First-principles data

Within B3LYP, monoclinic lanthanum nickel manganite is found to have a volume per atom of 12.0 Å^3/atom.